DFT results

## As$_2$O$_7$Tl$_4$ (P$\bar{3}$m1, no. 164)
r²SCAN results
electron DOS effective mass: 0.72 mₑ
effective DOS N$_c$ (T = 300 K): 1.5e+19 per cm³
splitting between the lowest and second-lowest conduction bands: 1.43 eV
effective mass (holes): 1.4 mₑ
hole density-of-states effective mass: 5.0 mₑ
effective valence band density of states (300 K): 2.8e+20 per cm³

## K$_2$O$_5$PuRb (Immm, no. 71)
r²SCAN results
electron DOS effective mass: 17 mₑ
effective DOS N$_c$ (T = 300 K): 1.8e+21 per cm³
ΔE to next CB (same spin): 0.00 eV
effective mass (holes): 7.1 mₑ
hole density-of-states effective mass: 9.0 mₑ
effective valence band density of states (300 K): 6.8e+20 per cm³

## Cu$_2$Se$_3$Si (Cmc2$_1$, no. 36)
r²SCAN results
electron DOS effective mass: 0.16 mₑ
effective DOS N$_c$ (T = 300 K): 1.6e+18 per cm³
splitting between the lowest and second-lowest conduction bands: 0.58 eV
effective mass (holes): 0.78 mₑ
hole density-of-states effective mass: 1.2 mₑ
effective valence band density of states (300 K): 3.4e+19 per cm³

## Br$_6$Na$_2$ScTl (R3, no. 146)
r²SCAN+rVV10 results
electron DOS effective mass: 8.6 mₑ
effective DOS N$_c$ (T = 300 K): 6.3e+20 per cm³
splitting between the lowest and second-lowest conduction bands: 0.01 eV
effective mass (holes): 3.3 mₑ
hole density-of-states effective mass: 10 mₑ
effective valence band density of states (300 K): 8e+20 per cm³

## KTe$_2$Y (R$\bar{3}$m, no. 166)
r²SCAN+rVV10 results
electron DOS effective mass: 1.4 mₑ
effective DOS N$_c$ (T = 300 K): 4.1e+19 per cm³
splitting between the lowest and second-lowest conduction bands: 1.85 eV
effective mass (holes): 0.53 mₑ
hole density-of-states effective mass: 1.0 mₑ
effective valence band density of states (300 K): 2.7e+19 per cm³

## tetragonal CsO$_4$Re (I4$_1$/amd, no. 141)
r²SCAN results
electron DOS effective mass: 3.6 mₑ
effective DOS N$_c$ (T = 300 K): 1.7e+20 per cm³
splitting between the lowest and second-lowest conduction bands: 0.00 eV
effective mass (holes): 6.0 mₑ
hole density-of-states effective mass: 8.1 mₑ
effective valence band density of states (300 K): 5.8e+20 per cm³

## F$_8$HfLi$_2$Pb (I$\bar{4}$, no. 82)
r²SCAN results
electron DOS effective mass: 7.4 mₑ
effective DOS N$_c$ (T = 300 K): 5.1e+20 per cm³
splitting between the lowest and second-lowest conduction bands: 0.01 eV
effective mass (holes): 8.0 mₑ
hole density-of-states effective mass: 10 mₑ
effective valence band density of states (300 K): 7.9e+20 per cm³

## F$_5$H$_3$NP (P2$_1$/c, no. 14)
r²SCAN+rVV10 results
electron DOS effective mass: 0.59 mₑ
effective DOS N$_c$ (T = 300 K): 1.1e+19 per cm³
splitting between the lowest and second-lowest conduction bands: 1.49 eV
hole density-of-states effective mass: 37 mₑ
effective valence band density of states (300 K): 5.7e+21 per cm³
energy separation between the two highest valence bands: 0.00 eV